First-principles data

- Bi5Sb3S12 (Pm), on the lattice of Bi5Sb3Se12: PBE0@PBE computed bandgap 2.56 eV
- Pb2STe (P4/nmm), at 3 GPa: r2SCAN mean atomic volume 29.3 A^3/atom
- CrTiCN (Pmmm): PBE mean atomic volume 9.4 A^3/atom
- MnGeSe₃ (R3): PBE (remark: not the ground state) density 5.570 g/cc, average distance from each atom to its closest neighbor 2.533 Å, unit-cell edge length a 6.568 Å, c-axis length 17.45 Å, mean Se-site bond distance (CN = 4) 2.613 Å
- SbSBr (Pnma), +0.75% biaxial strain in the (001) plane: PBE+D3(BJ) computed direct band gap 1.796 eV; vs measured: unstrained SbSBr (Pnma): optical gap = 2.22 eV (optical absorption)
- KLaHf₂O₆ (P4/mmm), 3 GPa: r2SCAN+D3(BJ)-ATM lowest zone-center optical phonon frequency (negative if imaginary) -33.51 cm-1
- Mg₃S₂Se (P3m1): MACE-MPA-0+D3(BJ) (machine-learned potential) lowest zone-center optical phonon frequency (negative if imaginary) 51.01 cm-1
- Sr₂ScNbO₆ (P4/mmm): MACE-MPA-0+D3(BJ) (machine-learned potential) mean atomic volume 13.6 A^3/atom
- Mo3ReS4Se4 (Pm), +2.4% biaxial strain in the (001) plane, other dimensions held: PBE+D3(BJ) computed bandgap 0.00 eV
- Al2CS (R3m): PBEsol enthalpy of formation -0.45 eV atom⁻¹
- cubic perovskite NaTaO₃, (001) in-plane biaxial strain of +2%: SevenNet-0 (machine-learned potential) (remark: without LO-TO splitting) top zone-centre optical mode 548 cm-1
- ilmenite (TiFeO₃), +2% [0001] uniaxial strain, lateral dimensions fixed: PBEsol average DOS within approximately ±0.2 eV of the Fermi level 0.414 states/eV per atom, electron spin polarization in an energy window around E_F -100 %, maximum site-projected spin moment 3.369 μB, E_strained − E_unstrained 3.439 meV/atom, applied uniaxial stress (σ > 0 for tension) 5.369 GPa; vs measured: unstrained TiFeO3 (R-3): ordered moment = 4 μB (for Fe, approximate, neutron diffraction)